First-principles data

At the DFT-PBEsol level, Ge2Sn2S3Se (Cm) shows an average distance from the Ge site to its 6 nearest neighbors of 2.738 Å.